{"formula": "ordered CdSe0.2S0.8", "sg": "R3m, #160", "case": "Na_Cd defect", "xc": "the study of a defect (r²SCAN+rVV10, against HSE06's band edges, with one trapped carrier's self-interaction removed)", "defect formation energy at mid-gap under the most favorable growth conditions [eV]": 0.79}
{"formula": "ZnGaPS", "sg": "R3m, #160", "case": "Ge_P defect", "xc": "the study of a defect (r²SCAN, against HSE06's band edges, with one trapped carrier's self-interaction removed)", "defect formation energy at mid-gap under the most favorable growth conditions [eV]": 0.55}
{"formula": "SrCaZn2As3 (strontium calcium zinc arsenide)", "sg": "C2/m, #12", "case": "Cu_i defect", "xc": "the study of a defect (r²SCAN, against HSE06's band edges)", "defect formation energy at mid-gap under the most favorable growth conditions [eV]": 1.06, "ΔEf of the interstitial (EF at mid-gap, μ of the pure element) [eV]": 0.83}
{"formula": "4H-SiC", "case": "Ir_Si defect", "xc": "the study of a defect (r²SCAN, against HSE06's band edges)", "defect formation energy at mid-gap under the most favorable growth conditions [eV]": 4.81, "defect formation energy E_f (most stable site, EF at mid-gap, growth conditions favoring the defect) [eV]": 4.81}
{"formula": "chalcopyrite MgGeAs2", "case": "C_As defect", "xc": "the study of a defect (r²SCAN+rVV10, against HSE06's band edges)", "defect formation energy at mid-gap under the most favorable growth conditions [eV]": 2.24}
{"formula": "La3SnO6 (lanthanum tin oxide)", "sg": "R-3, #148", "case": "Li_i defect", "xc": "the study of a defect (r²SCAN, against HSE06's band edges)", "defect formation energy at mid-gap under the most favorable growth conditions [eV]": 0.50, "ΔEf of the interstitial (EF at mid-gap, μ of the pure element) [eV]": -0.98}
{"formula": "BeZnSn2As4", "sg": "I-4", "case": "In on Sn's site", "xc": "the study of a defect (r²SCAN, against HSE06's band edges)", "defect formation energy at mid-gap under the most favorable growth conditions [eV]": -0.14}
{"formula": "TiSn4O10", "sg": "P-1", "case": "interstitial O", "xc": "the study of a defect (r²SCAN, against HSE06's band edges)", "defect formation energy at mid-gap under the most favorable growth conditions [eV]": 3.30, "ΔEf of the interstitial (EF at mid-gap, μ of the pure element) [eV]": 2.20}
{"formula": "2H-WS2", "sg": "P63/mmc, #194", "case": "Mn_W defect", "xc": "the study of a defect (r²SCAN+rVV10, against HSE06's band edges)", "defect formation energy at mid-gap under the most favorable growth conditions [eV]": 1.63}
{"formula": "sinoite (Si2ON2)", "case": "P_Si defect", "xc": "the study of a defect (r²SCAN, against HSE06's band edges)", "defect formation energy at mid-gap under the most favorable growth conditions [eV]": 1.27}
{"formula": "GeAsSe", "sg": "Pnna, #52", "case": "Na_i defect", "xc": "the study of a defect (r²SCAN+rVV10, against HSE06's band edges)", "defect formation energy at mid-gap under the most favorable growth conditions [eV]": 0.75, "ΔEf of the interstitial (EF at mid-gap, μ of the pure element) [eV]": -1.22}
{"formula": "ordered In0.875Al0.125Sb", "sg": "F-43m, #216", "case": "Cd_i defect", "xc": "the study of a defect (r²SCAN+rVV10, against HSE06's band edges)", "defect formation energy at mid-gap under the most favorable growth conditions [eV]": 1.36, "ΔEf of the interstitial (EF at mid-gap, μ of the pure element) [eV]": 1.36}
{"formula": "orthorhombic Bi2Se3", "sg": "Pnma, #62", "case": "Bi-site vanadium", "xc": "the study of a defect (r²SCAN+rVV10, against HSE06's band edges)", "defect formation energy at mid-gap under the most favorable growth conditions [eV]": 1.10, "defect formation energy E_f (most stable site, EF at mid-gap, growth conditions favoring the defect) [eV]": 1.10}
{"formula": "ordered Hg0.5Cd0.5Te", "sg": "P-4m2, #115", "case": "Mg_i defect", "xc": "the study of a defect (r²SCAN+rVV10, against HSE06's band edges)", "defect formation energy at mid-gap under the most favorable growth conditions [eV]": 0.66, "ΔEf of the interstitial (EF at mid-gap, μ of the pure element) [eV]": -1.08}
{"formula": "SrCa2O3 (strontium calcium oxide)", "sg": "P-3m1, #164", "case": "Fe_i defect", "xc": "the study of a defect (r²SCAN, against HSE06's band edges)", "defect formation energy at mid-gap under the most favorable growth conditions [eV]": 3.91, "ΔEf of the interstitial (EF at mid-gap, μ of the pure element) [eV]": 3.91}
{"formula": "ordered GaSb0.75As0.25", "sg": "P-43m, #215", "case": "Mg_i defect", "xc": "the study of a defect (r²SCAN+rVV10, against HSE06's band edges)", "defect formation energy at mid-gap under the most favorable growth conditions [eV]": 1.35, "ΔEf of the interstitial (EF at mid-gap, μ of the pure element) [eV]": 0.64}